First-principles data

Compound  Space group  System  Theory  Result
alpha-AlF3  R-3c  on the lattice of GaF3  DFT-r2SCAN  average distance from each atom to its closest neighbor 1.821 Å; Al-site bond length averaged over the 6 nearest neighbours 1.821 Å
TiSn3S8  -  sheet, on the lattice of ZrSn3S8  DFT-r2SCAN  average distance from each atom to its closest neighbor 2.534 Å; thickness between the outermost atoms 2.910 Å; Ti-site bond length averaged over the 6 nearest neighbours 2.483 Å
TiMoN2  P-6  -1.5% uniaxial strain along [1-100], other dimensions held  DFT-PBEsol  average distance from each atom to its closest neighbor 1.996 Å; shortest Mo–X distance (X in the first shell) 1.955 Å; longest center-to-vertex distance in the Mo coordination polyhedron 2.088 Å
anti-ReO3 Cu3N  -  -3.6% uniaxial strain along [001], other dimensions held  DFT-PBEsol  average distance from each atom to its closest neighbor 1.859 Å; shortest N–X distance (X in the first shell) 1.825 Å; longest center-to-vertex distance in the N coordination polyhedron 1.893 Å